First-principles data

| Crystal | Symmetry | Functional | Fermi-level density of states [per eV per atom] |
|---|---|---|---|
| HfVGa | No. 139 | r²SCAN | 0.42 |
| La2Pd4AgAl3 | P-4m2 | r²SCAN | 0.55 |
| Eu₂VO₄ | No. 12 | r2SCAN+U | 1.09 |
| TiRhZn6 | P-6m2 | r²SCAN | 0.38 |
| YFe3Si2 | P6/mmm | r²SCAN | 0.20 |
| Pt₄GaSi₃ | No. 6 | r²SCAN | 0.20 |
| LaMg4Ni2 | Cmmm | r²SCAN | 0.59 |
| PrAg2Ge2 | I4/mmm | r²SCAN | 0.22 |